Simulation summary

compound; symmetry; system; lab value; theory; remark; result
AgAlSe2; I212121; Cd substituting for Ag, under -1.5% of biaxial strain in the (100) plane, 1 in 8; -; r²SCAN; -; substitutional energy 0.8 eV
tetragonal HfO2(100) slab; -; 7.2 Å thick layer; -; GGA-PBE; -; ionization potential (IP) 5.9 eV
Si7Ge5N16; P1; Ce substituting for Ge (site 1 of 5), 1 in 5; -; GGA-PBEsol; doubtful; substitutional energy -0.5 eV
GaSe; -; sheet, under -0.8% of biaxial strain in its plane; -; HSE06@PBE; -; EA 3.1 eV
ordered Si0.5Sn0.125Ge0.375; P-43m, no. 215; -; -; GGA-PBE; -; mean atomic volume 23 Å³ per atom
rock-salt KCl; Fm-3m; -; band gap 8.5 eV (NaCl type); LDA; -; calculated band gap 4.8 eV
WMoS3Te; P3m1, no. 156; bismuth substitutional on tellurium (BiTe), site fraction 1/4; -; PBE+D3(BJ); -; "unit cell dimension a 3.216 Å; unit-cell edge length c 12.61 Å; avg. dopant–NN distance (3 neighbors) 2.898 Å; volume change per atom 0.073 %"
ordered Zr0.5Ti0.5Si(100) slab; P21/m, no. 11; 15.4 Å thick layer; -; GGA-PBEsol; -; "mean nearest-neighbor separation 2.542 Å; distance between the top and bottom atomic planes of the slab 13.91 Å; shortest interatomic distance 2.426 Å"